Within r2SCAN+U shifted to the HSE06 gap, CaFeP4O12 (space group No. 15) is found to have a refractive index at long wavelengths of 1.61, an electronic permittivity of 2.58, a refractive index at 589 nm of 1.62, a birefringence at long wavelengths of 0.023, a birefringence at 589 nm of 0.024 and a Abbe number of 69. La7NBr12 (space group R-3) was studied in r2SCAN+rVV10, where its volume equals 31.8 Å³ per atom. Within HSE06 hybrid DFT, Cu3TeS3Cl (space group No. 160) is found to have a calculated least direct gap of 1.96 eV, a calculated band gap with spin-orbit coupling of 1.74 eV and a calculated least direct gap with spin-orbit coupling of 1.77 eV. CsPdRhF6 (space group No. 74) was studied in r2SCAN meta-GGA, where its formation energy equals -2.01 eV per atom. Within r2SCAN+rVV10, Ba5Sb5As2 (space group No. 12) is found to have a calculated band gap with spin-orbit coupling of 0.00 eV. quadruple perovskite AgCu3V4O12 was studied in r2SCAN meta-GGA, where its colour CIELAB (L*) equals 62, its colour CIELAB (a*) equals 2, its colour CIELAB (b*) equals 4 and its colour CIELAB (C*) equals 4. Within r2SCAN+U, BaCr3(BO3)4 (space group No. 155) is found to have an electrons per atom (filled shells, Ba 5p) of 5.9, a band centre from the Fermi level (filled shells, Ba 5p) of -10.21 eV, an electrons per atom (filled shells, Cr 3d) of 4.0, a band centre from the Fermi level (filled shells, Cr 3d) of -2.50 eV, an electrons per atom (filled shells, B 2p) of 1.0 and a band centre from the Fermi level (filled shells, B 2p) of -5.17 eV. Na2NpSnS4 (space group No. 10) was studied in r2SCAN meta-GGA, where its magnetic moment equals 0.00 μB per atom.